Calculated properties

With HSE06, we obtain for a (101)-oriented Ba2La4As3N2 surface in I4/mmm (14.3 Å film) a theoretical energy band gap of 0.00 eV.